Computed values

K$_2$SnF$_6$ (space group #162) was studied in r2SCAN, where its volume equals 17.7 Å³/atom.